Q: What does rev-vdW-DF2 give for the band of the O-H stretch of weakly hydrogen-bonded OH bonded to Si (one mode per cell) on amorphous Si2N2O with 1.7 NH2/nm², 3.4 OH/nm² and 3.4 NH/nm² (A_cell = 1.2 nm²) (remark: such values missed their lab check in r2SCAN+rVV10; one small patch, and a learned potential made the glass)?
A: The ν̃_harm is 3576 cm⁻¹.